Relaxed structures from a DFT study of K on Al's site in Al8SbAs7 (F-43m)

They can include metastable forms and reference structures, such as a clean host or a free molecule. Learned potentials proposed many of the starting structures, and made any amorphous part.

A periodic cell (Al31As28KSb4), relaxed in HSE06:
64
Lattice="0 11.485 0 -11.485 0 0 0 0 11.485" pbc="T T T"
As -5.754 0.076 0.063
As -2.848 2.797 0.079
As -11.408 5.73 0.063
As -8.688 8.636 0.079
Al -7.209 4.275 1.406
Al -1.427 4.316 1.443
Al -1.512 9.971 1.425
Al -7.167 10.057 1.443
Al -4.312 1.429 1.512
Al -9.986 1.498 1.454
Al -10.055 7.172 1.511
Al -4.241 7.243 1.462
As -8.622 0.005 2.846
As -11.479 2.862 2.846
As -5.747 2.92 2.832
As -8.565 5.736 2.832
As -0.039 8.615 2.844
As -2.868 11.445 2.844
As -2.875 5.751 2.851
As -5.733 8.609 2.851
Al -7.243 1.526 4.196
Al -9.958 4.241 4.196
Al -1.427 1.394 4.254
Al -4.379 4.371 4.298
Al -7.113 7.105 4.298
Al -1.558 7.303 4.259
Al -4.181 9.926 4.258
Al -10.09 10.057 4.254
Sb -5.709 0.033 5.646
As -2.9 2.839 5.634
Sb -11.451 5.775 5.646
As -8.645 8.583 5.634
As -11.475 0.008 5.715
As -8.616 2.868 5.723
As -5.695 5.788 5.751
As -2.918 8.566 5.778
Al -1.389 4.134 7.026
Al -7.349 10.095 7.025
Al -10.048 1.435 7.111
Al -7.137 4.347 7.053
Al -1.462 10.022 7.053
Al -4.248 1.497 7.198
Al -9.987 7.236 7.198
K -4.337 7.148 8.143
As -8.637 0.038 8.624
As -11.445 2.846 8.624
As -5.743 2.883 8.56
As -8.601 5.741 8.56
As -0.002 8.62 8.556
As -2.863 11.482 8.556
As -2.34 5.226 8.923
As -6.259 9.144 8.923
Al -7.146 1.459 10.031
Al -1.513 1.481 9.969
Al -4.205 4.109 10.023
Al -10.025 4.337 10.031
Al -7.375 7.279 10.023
Al -10.003 9.971 9.97
Al -1.285 7.145 10.081
Al -4.339 10.199 10.081
Sb 0.001 -0.001 11.449
As -8.604 2.88 11.436
Sb -5.701 5.783 11.372
As -2.895 8.589 11.366

A periodic cell (Al31As28KSb4), relaxed in HSE06:
64
Lattice="0 11.485 0 -11.485 0 0 0 0 11.485" pbc="T T T"
As -5.759 0.066 0.044
As -11.418 5.725 0.044
As -2.845 2.798 0.066
As -8.686 8.639 0.066
Al -7.217 4.267 1.416
Al -1.43 4.314 1.442
Al -1.502 9.982 1.442
Al -7.169 10.054 1.442
Al -4.312 1.427 1.493
Al -9.986 1.498 1.458
Al -10.057 7.172 1.492
Al -4.242 7.242 1.47
As -8.619 0.004 2.847
As -11.48 2.865 2.847
As -5.744 2.906 2.83
As -8.578 5.74 2.83
As -0.025 8.613 2.844
As -2.871 11.459 2.844
As -2.872 5.75 2.851
As -5.733 8.612 2.851
Al -7.238 1.519 4.205
Al -9.965 4.246 4.205
Al -1.547 7.302 4.25
Al -4.182 9.937 4.25
Al -1.429 1.404 4.261
Al -4.367 4.358 4.291
Al -7.125 7.117 4.291
Al -10.08 10.055 4.261
As -11.475 0.009 5.709
Sb -5.709 0.019 5.66
As -8.623 2.861 5.721
As -2.895 2.852 5.652
Sb -11.465 5.775 5.66
As -5.723 5.761 5.718
As -8.631 8.589 5.652
As -2.9 8.584 5.755
Al -1.455 10.029 7.05
Al -10.054 1.43 7.119
Al -1.373 4.125 7.066
Al -7.149 4.335 7.053
Al -7.359 10.111 7.066
Al -4.248 1.496 7.199
Al -9.987 7.236 7.199
K -4.346 7.138 8.04
As -2.856 0 8.555
As -8.647 0.052 8.596
As -11.432 2.837 8.596
As -5.747 2.882 8.557
As -8.602 5.736 8.557
As -11.484 8.628 8.555
As -2.356 5.247 8.962
As -6.237 9.128 8.962
Al -7.161 1.453 10.017
Al -1.495 1.487 9.959
Al -4.235 4.105 10.046
Al -10.031 4.323 10.017
Al -7.379 7.249 10.046
Al -9.997 9.988 9.959
Al -1.288 7.184 10.095
Al -4.3 10.196 10.095
Sb -11.483 0.001 11.449
As -8.607 2.877 11.433
Sb -5.707 5.777 11.39
As -2.885 8.599 11.396

A periodic cell (Al31As28KSb4, charge +1, net moment 1 μB), relaxed in HSE06 with forces of up to 0.12 eV/Å left:
64
Lattice="0 11.485 0 -11.485 0 0 0 0 11.485" pbc="T T T"
As -8.626 2.86 0.011
Sb -0.026 11.482 0.012
As -11.313 5.756 0.098
Sb -5.898 5.806 0.091
Al -4.399 1.554 1.329
Al -7.187 10.085 1.409
Al -10.012 1.495 1.501
Al -1.336 4.404 1.488
Al -9.954 7.236 1.484
Al -4.266 7.241 1.509
Al -1.531 9.988 1.475
Al -7.343 4.257 1.57
As -2.874 0.174 2.707
As -5.744 2.909 2.845
As -5.796 8.615 2.848
As -11.457 8.651 2.841
As -8.623 0.003 2.86
As -0.019 2.878 2.887
As -2.899 5.724 2.869
As -8.664 5.774 2.97
Al -4.355 10.186 4.038
Al -7.244 1.503 4.221
Al -1.453 7.217 4.155
Al -1.465 1.465 4.31
Al -10.087 4.28 4.312
Al -4.396 4.345 4.342
Al -10.036 10.053 4.316
Al -7.15 7.136 4.382
As -2.553 9.098 5.266
As -11.455 0.048 5.702
As -8.623 2.896 5.693
As -2.922 2.871 5.746
As -8.635 8.6 5.749
Sb -5.809 11.46 5.744
As -5.698 5.785 5.766
Sb -0.152 5.74 5.867
Al -9.946 1.392 7.108
Al -7.191 4.377 7.053
Al -4.28 1.455 7.207
Al -10.014 7.226 7.246
Al -1.381 10.162 7.181
Al -1.449 4.002 7.344
Al -7.228 9.911 7.292
K -3.391 7.026 7.365
As -5.921 2.765 8.505
As -11.293 2.771 8.603
As -8.591 5.758 8.595
As -0.117 8.536 8.616
As -5.71 8.594 8.597
As -8.66 11.412 8.591
As -2.904 11.476 8.614
As -2.56 4.966 9.41
Al -1.404 1.448 9.883
Al -7.246 7.336 9.944
Al -7.281 1.371 10.039
Al -4.731 4.186 9.997
Al -9.982 4.321 10.048
Al -10.071 9.956 9.981
Al -4.407 10.036 10.023
Al -1.357 7.116 10.293
As -2.62 3.115 11.245
As -5.751 0.051 11.451
As -2.925 8.611 11.475
As -8.627 8.66 11.475

A periodic cell (Al31As28KSb4, charge +2, net moment 2 μB), relaxed in DD-RSH-CAM with forces of up to 0.11 eV/Å left:
64
Lattice="0 11.485 0 -11.485 0 0 0 0 11.485" pbc="T T T"
As -8.613 2.85 0.017
Sb -0.01 11.478 0.011
As -11.31 5.749 0.103
Sb -5.88 5.787 0.106
Al -4.376 1.57 1.314
Al -7.175 10.083 1.408
Al -10.004 1.495 1.505
Al -1.332 4.401 1.493
Al -9.954 7.233 1.485
Al -4.264 7.245 1.513
Al -1.522 9.993 1.472
Al -7.34 4.249 1.581
As -2.862 0.184 2.694
As -5.787 8.622 2.848
As -11.455 8.654 2.832
As -8.609 0.005 2.854
As -5.726 2.924 2.859
As -0.012 2.878 2.888
As -2.889 5.737 2.868
As -8.663 5.77 2.97
Al -4.333 10.193 4.021
Al -7.233 1.509 4.214
Al -1.445 7.226 4.157
Al -1.461 1.47 4.305
Al -10.088 4.282 4.317
Al -10.047 10.068 4.293
Al -4.34 4.36 4.356
Al -7.174 7.178 4.356
As -2.549 9.101 5.266
As -11.454 0.052 5.692
As -8.621 2.888 5.686
As -8.673 8.595 5.726
Sb -5.784 11.469 5.727
As -2.911 2.872 5.756
As -5.773 5.77 5.76
Sb -0.158 5.738 5.866
Al -9.948 1.388 7.102
Al -7.224 4.344 7.098
Al -4.279 1.462 7.208
Al -10.03 7.223 7.246
Al -7.281 9.952 7.2
Al -1.367 10.156 7.169
Al -1.442 4.005 7.352
K -3.439 7.064 7.386
As -5.919 2.755 8.514
As -2.882 0 8.593
As -11.288 2.763 8.605
As -8.629 5.733 8.596
As -0.121 8.532 8.614
As -8.662 11.408 8.597
As -5.853 8.681 8.68
As -2.561 4.969 9.402
Al -1.394 1.448 9.89
Al -7.275 1.362 10.041
Al -4.721 4.171 10.003
Al -7.301 7.246 9.984
Al -10.074 9.943 9.973
Al -4.306 10.051 10.034
Al -9.995 4.296 10.068
Al -1.347 7.1 10.281
As -2.612 3.112 11.249
As -5.738 0.033 11.438
As -2.904 8.591 11.476
As -8.624 8.666 11.478

A periodic cell (Al31As28KSb4, charge +1, net moment 3 μB), relaxed in DD-RSH-CAM:
64
Lattice="0 11.485 0 -11.485 0 0 0 0 11.485" pbc="T T T"
As -5.756 0.01 0.015
Sb -0.003 0.005 0.003
As -8.616 2.868 0.004
Sb -5.773 5.749 0.01
As -8.632 8.622 0.007
As -2.862 2.821 0.06
As -11.442 5.723 0.055
Al -4.328 1.425 1.442
Al -1.442 4.306 1.448
Al -10.011 7.172 1.429
Al -7.194 10.055 1.422
Al -9.998 1.499 1.501
Al -7.252 4.245 1.509
Al -4.265 7.233 1.49
Al -1.501 9.995 1.48
As -2.855 0.043 2.837
As -11.413 8.65 2.8
As -8.61 0.006 2.866
As -5.751 2.859 2.866
As -0.015 2.877 2.878
As -8.642 5.734 2.878
As -2.888 5.742 2.869
As -5.781 8.601 2.854
Al -1.4 7.235 4.115
Al -4.342 10.092 4.14
Al -1.44 1.45 4.313
Al -7.252 1.504 4.259
Al -10.031 4.261 4.271
Al -4.325 4.295 4.298
Al -7.229 7.183 4.297
Al -10.043 10.07 4.301
As -2.453 9.098 5.282
As -5.932 5.597 5.603
As -11.43 0.066 5.719
As -8.64 2.877 5.742
As -2.894 2.867 5.742
As -8.644 8.619 5.735
Sb -5.776 0 5.761
Sb -0.054 5.765 5.767
K -3.794 7.18 7.1
Al -10.013 1.436 7.177
Al -4.266 1.486 7.239
Al -1.432 4.14 7.236
Al -7.225 4.287 7.192
Al -10.004 7.236 7.239
Al -7.288 9.999 7.24
Al -1.337 10.18 7.201
As -8.637 0.01 8.631
As -11.429 2.817 8.642
As -5.777 2.847 8.612
As -8.641 5.735 8.618
As -0.03 8.607 8.61
As -2.887 11.482 8.617
As -5.889 8.729 8.732
As -2.526 5.337 9.044
Al -1.504 1.485 9.999
Al -7.28 7.231 10.005
Al -10.009 9.985 9.994
Al -7.194 1.419 10.066
Al -4.331 4.132 10.101
Al -10.048 4.303 10.069
Al -4.331 10.065 10.069
Al -1.363 7.193 10.16
As -2.891 8.616 11.482

A periodic cell (Al31As28KSb4, net moment 2 μB), relaxed in DD-RSH-CAM:
64
Lattice="0 11.485 0 -11.485 0 0 0 0 11.485" pbc="T T T"
As -5.745 0.054 0.014
As -11.43 5.739 0.013
As -2.839 2.804 0.068
As -8.681 8.645 0.068
Al -7.208 4.276 1.439
Al -1.413 4.321 1.425
Al -7.163 10.07 1.426
Al -4.297 1.401 1.469
Al -9.974 1.509 1.467
Al -10.083 7.186 1.469
Al -4.231 7.253 1.472
Al -1.48 10.004 1.481
As -5.736 2.869 2.814
As -8.615 5.748 2.814
As -2.839 5.768 2.844
As -5.715 8.645 2.844
As -8.607 0.009 2.851
As -11.475 2.876 2.851
As -0.009 8.623 2.87
As -2.861 11.475 2.87
Al -7.226 1.507 4.221
Al -9.976 4.257 4.221
Al -4.279 4.294 4.223
Al -7.189 7.205 4.223
Al -1.416 1.422 4.279
Al -1.535 7.316 4.275
Al -4.168 9.948 4.275
Al -10.062 10.068 4.28
As -5.962 5.521 5.445
Sb -5.702 0.021 5.686
As -8.658 2.826 5.719
As -2.858 2.877 5.694
Sb -11.463 5.782 5.686
As -8.606 8.626 5.694
As -0.003 11.481 5.716
As -2.92 8.564 5.787
Al -10.078 1.406 7.14
Al -1.377 4.181 7.147
Al -7.222 4.262 7.104
Al -1.464 10.019 7.07
Al -7.303 10.107 7.147
Al -4.235 1.507 7.207
Al -9.977 7.249 7.207
K -4.628 6.858 7.712
As -2.836 0.017 8.565
As -8.64 0.063 8.605
As -11.421 2.844 8.605
As -5.726 2.899 8.576
As -8.585 5.758 8.576
As -11.467 8.648 8.565
As -2.43 5.374 8.953
As -6.111 9.056 8.954
Al -7.156 1.462 10.024
Al -1.478 1.499 9.971
Al -10.022 4.328 10.024
Al -9.985 10.005 9.971
Al -4.21 4.147 10.062
Al -1.318 7.227 10.085
Al -7.338 7.274 10.063
Al -4.256 10.166 10.086
As -8.594 2.89 11.449
Sb -5.705 5.779 11.42
As -2.855 8.629 11.443
Sb -11.472 0.011 11.467

A periodic cell (Al31As28KSb4, charge -1, net moment 1 μB), relaxed in DD-RSH-CAM:
64
Lattice="0 11.485 0 -11.485 0 0 0 0 11.485" pbc="T T T"
As -5.744 0.071 0.049
As -11.413 5.74 0.049
As -2.858 2.795 0.073
As -8.689 8.626 0.073
Al -7.216 4.268 1.417
Al -1.43 4.317 1.425
Al -1.501 9.983 1.443
Al -7.166 10.054 1.425
Al -4.311 1.424 1.498
Al -9.986 1.498 1.454
Al -10.06 7.172 1.498
Al -4.242 7.242 1.462
As -8.616 0.003 2.844
As -11.481 2.868 2.844
As -5.747 2.9 2.83
As -8.584 5.737 2.83
As -2.87 5.749 2.849
As -5.734 8.614 2.849
As -0.024 8.617 2.852
As -2.867 11.46 2.852
Al -7.238 1.515 4.21
Al -9.969 4.246 4.21
Al -1.428 1.41 4.268
Al -4.369 4.348 4.285
Al -7.135 7.115 4.285
Al -1.542 7.299 4.252
Al -4.184 9.941 4.252
Al -10.074 10.056 4.268
As -11.473 0.011 5.712
Sb -5.716 0.015 5.669
As -8.627 2.857 5.722
As -2.886 2.863 5.66
As -5.74 5.744 5.689
Sb -11.469 5.768 5.669
As -8.621 8.597 5.66
As -2.892 8.592 5.749
Al -10.056 1.428 7.131
Al -1.398 4.156 7.11
Al -7.151 4.332 7.056
Al -1.453 10.031 7.061
Al -7.328 10.086 7.11
Al -4.245 1.499 7.198
Al -9.985 7.239 7.198
K -4.373 7.111 7.971
As -2.857 0.001 8.564
As -8.65 0.051 8.586
As -11.433 2.834 8.586
As -5.74 2.887 8.565
As -8.597 5.743 8.565
As -11.483 8.626 8.564
As -2.387 5.288 8.953
As -6.197 9.097 8.954
Al -7.157 1.442 10.014
Al -1.498 1.498 9.961
Al -4.206 4.132 10.034
Al -10.042 4.326 10.014
Al -7.352 7.278 10.035
Al -9.986 9.986 9.961
Al -1.311 7.157 10.082
Al -4.327 10.173 10.082
Sb -11.483 0.001 11.446
As -8.607 2.877 11.431
Sb -5.712 5.772 11.391
As -2.879 8.605 11.398

A periodic cell (Al31As28KSb4, charge -2), relaxed in DD-RSH-CAM:
64
Lattice="0 11.485 0 -11.485 0 0 0 0 11.485" pbc="T T T"
As -5.761 0.023 0.045
As -8.623 2.862 0.024
As -2.869 2.874 0.019
As -11.462 5.724 0.046
Sb -5.757 5.728 0.014
As -8.611 8.616 0.019
As -2.883 8.602 0.023
Sb -0.02 11.466 0.033
Al -4.328 1.477 1.396
Al -10.008 7.158 1.396
Al -10.006 1.48 1.523
Al -7.244 4.241 1.525
Al -1.444 4.303 1.462
Al -4.265 7.22 1.52
Al -7.182 10.041 1.462
Al -1.513 9.972 1.547
As -2.902 0.095 2.801
As -11.39 8.583 2.801
As -5.75 2.834 2.865
As -0.022 2.858 2.907
As -8.652 5.735 2.865
As -2.894 5.713 2.911
As -5.772 8.592 2.911
As -8.627 11.464 2.906
Al -1.411 7.237 4.17
Al -4.249 10.074 4.17
Al -7.235 1.472 4.282
Al -10.014 4.251 4.282
Al -4.392 4.276 4.341
Al -7.21 7.094 4.341
Al -1.455 1.407 4.35
Al -10.078 10.03 4.35
As -2.206 9.28 5.116
As -5.854 5.632 5.679
As -11.412 0.073 5.791
As -8.614 2.871 5.759
As -2.884 2.868 5.772
Sb -0.051 5.721 5.786
As -8.618 8.601 5.772
Sb -5.765 11.435 5.786
K -3.927 7.554 6.769
Al -10.011 1.474 7.199
Al -7.182 4.303 7.161
Al -1.359 10.127 7.206
Al -4.263 1.474 7.261
Al -1.512 4.217 7.342
Al -10.012 7.222 7.261
Al -7.268 9.973 7.341
As -8.644 0.035 8.643
As -11.449 2.841 8.643
As -5.756 2.869 8.637
As -8.616 5.73 8.636
As -2.814 5.66 8.728
As -0.028 8.592 8.659
As -5.823 8.671 8.726
As -2.894 11.458 8.659
Al -1.501 1.484 10.013
Al -4.224 4.243 10.014
Al -7.241 7.261 10.013
Al -10.001 9.984 10.014
Al -7.181 1.427 10.076
Al -10.058 4.304 10.076
Al -1.45 7.093 10.104
Al -4.393 10.036 10.103

A periodic cell (Al31As28KSb4, charge -1, net moment 1 μB), relaxed in DD-RSH-CAM:
64
Lattice="0 11.485 0 -11.485 0 0 0 0 11.485" pbc="T T T"
As -5.738 0.058 0.041
As -2.852 2.83 0.022
As -11.432 5.726 0.006
As -8.687 8.629 0.076
Al -1.412 4.301 1.411
Al -7.153 10.044 1.439
Al -4.281 1.438 1.451
Al -9.972 1.486 1.471
Al -7.203 4.255 1.45
Al -10.08 7.151 1.46
Al -4.232 7.232 1.477
Al -1.48 9.973 1.476
As -2.852 0.004 2.837
As -5.724 2.854 2.828
As -8.613 5.734 2.813
As -2.845 5.73 2.845
As -11.469 2.86 2.85
As -11.47 8.601 2.857
As -5.723 8.608 2.862
As -8.599 11.473 2.86
Al -7.212 1.484 4.232
Al -9.963 4.237 4.224
Al -1.489 7.258 4.241
Al -4.155 9.958 4.229
Al -1.412 1.409 4.286
Al -4.309 4.285 4.264
Al -7.154 7.099 4.254
Al -10.042 10.034 4.291
As -5.819 5.603 5.569
As -8.623 2.827 5.724
As -2.842 2.86 5.701
Sb -11.465 5.729 5.704
As -8.587 8.578 5.699
As -2.8 8.633 5.678
As -11.451 11.483 5.716
Sb -5.691 11.465 5.704
Al -10.067 1.434 7.136
Al -7.154 4.28 7.072
Al -1.413 10.021 7.076
Al -4.229 1.498 7.212
Al -1.431 4.201 7.22
Al -9.986 7.225 7.211
Al -7.334 10.099 7.162
K -4.707 7.365 7.6
As -8.66 0.065 8.613
As -11.43 2.841 8.598
As -5.718 2.89 8.583
As -8.581 5.727 8.567
As -11.481 8.606 8.585
As -2.834 11.474 8.567
As -2.677 5.592 8.684
As -6.264 9.175 9.138
Al -7.143 1.455 10.022
Al -1.477 1.493 9.97
Al -4.145 4.215 9.966
Al -10.026 4.307 10.026
Al -1.373 7.096 10.031
Al -9.997 9.98 9.969
Al -7.358 7.213 10.096
Al -4.241 10.165 10.136
Sb -5.689 5.739 11.422
As -2.838 8.582 11.438
As -8.59 2.87 11.454
Sb -11.477 11.478 11.468

A periodic cell (Al31As28KSb4), relaxed in DD-RSH-CAM:
64
Lattice="0 11.485 0 -11.485 0 0 0 0 11.485" pbc="T T T"
As -5.753 0.076 0.063
As -2.848 2.796 0.079
As -11.408 5.731 0.063
As -8.688 8.636 0.079
Al -7.209 4.275 1.405
Al -1.427 4.317 1.442
Al -1.513 9.971 1.423
Al -7.167 10.057 1.442
Al -4.312 1.429 1.513
Al -9.986 1.498 1.454
Al -10.055 7.172 1.513
Al -4.24 7.244 1.462
As -8.622 0.005 2.846
As -11.479 2.862 2.846
As -5.747 2.921 2.833
As -8.563 5.737 2.833
As -0.041 8.615 2.845
As -2.869 11.443 2.845
As -2.875 5.751 2.851
As -5.733 8.609 2.851
Al -7.244 1.528 4.195
Al -9.956 4.24 4.195
Al -1.427 1.393 4.253
Al -4.379 4.372 4.3
Al -7.111 7.105 4.3
Al -1.561 7.303 4.26
Al -4.181 9.923 4.26
Al -10.091 10.057 4.253
Sb -5.707 0.034 5.644
As -2.902 2.838 5.633
Sb -11.45 5.776 5.645
As -8.646 8.582 5.632
As -11.476 0.008 5.716
As -8.615 2.869 5.725
As -5.689 5.795 5.756
As -2.924 8.56 5.785
Al -1.388 4.133 7.023
Al -7.35 10.095 7.022
Al -10.049 1.435 7.112
Al -7.135 4.349 7.053
Al -1.464 10.02 7.052
Al -4.248 1.498 7.199
Al -9.986 7.236 7.199
K -4.337 7.147 8.153
As -8.636 0.038 8.623
As -11.445 2.847 8.623
As -5.744 2.884 8.559
As -8.6 5.74 8.559
As -0.002 8.621 8.555
As -2.862 11.482 8.555
As -2.338 5.224 8.923
As -6.261 9.147 8.924
Al -7.146 1.458 10.03
Al -1.513 1.482 9.968
Al -4.205 4.11 10.021
Al -10.026 4.337 10.03
Al -7.375 7.278 10.022
Al -10.002 9.971 9.968
Al -1.286 7.146 10.079
Al -4.338 10.199 10.079
Sb 0.001 0 11.448
As -8.604 2.879 11.435
Sb -5.7 5.784 11.371
As -2.895 8.589 11.364

A periodic cell (Al31As28KSb4, charge +1, net moment 1 μB), relaxed in DD-RSH-CAM with forces of up to 0.11 eV/Å left:
64
Lattice="0 11.485 0 -11.485 0 0 0 0 11.485" pbc="T T T"
As -8.626 2.86 0.011
Sb -0.027 11.482 0.013
As -11.313 5.757 0.098
Sb -5.9 5.806 0.093
Al -4.395 1.558 1.325
Al -7.187 10.085 1.408
Al -10.012 1.495 1.502
Al -1.337 4.403 1.487
Al -9.953 7.237 1.485
Al -4.265 7.241 1.509
Al -1.533 9.987 1.477
Al -7.344 4.255 1.572
As -2.874 0.175 2.706
As -5.742 2.909 2.845
As -5.797 8.614 2.847
As -11.458 8.651 2.842
As -8.623 0.003 2.86
As -0.02 2.877 2.888
As -2.9 5.723 2.869
As -8.663 5.775 2.973
Al -4.356 10.186 4.037
Al -7.243 1.504 4.221
Al -1.457 7.217 4.157
Al -1.466 1.464 4.311
Al -10.088 4.28 4.313
Al -4.396 4.346 4.343
Al -10.037 10.054 4.316
Al -7.148 7.137 4.384
As -2.554 9.1 5.265
As -11.456 0.048 5.703
As -8.621 2.898 5.693
As -2.923 2.871 5.746
As -8.636 8.6 5.748
Sb -5.81 11.458 5.746
As -5.691 5.791 5.771
Sb -0.154 5.74 5.869
Al -9.945 1.392 7.107
Al -7.189 4.379 7.053
Al -4.28 1.454 7.207
Al -10.014 7.227 7.247
Al -1.384 10.16 7.181
Al -1.453 4.004 7.346
Al -7.228 9.908 7.292
K -3.38 7.026 7.364
As -5.923 2.764 8.503
As -11.293 2.772 8.603
As -8.59 5.758 8.595
As -0.119 8.535 8.615
As -5.704 8.588 8.592
As -8.659 11.41 8.591
As -2.905 11.476 8.615
As -2.561 4.968 9.41
Al -1.406 1.449 9.884
Al -7.245 7.335 9.941
Al -7.281 1.37 10.039
Al -4.733 4.187 9.995
Al -9.982 4.322 10.048
Al -10.073 9.956 9.98
Al -4.407 10.035 10.023
Al -1.36 7.116 10.29
As -2.621 3.114 11.245
As -5.749 0.051 11.45
As -2.926 8.611 11.474
As -8.627 8.66 11.474
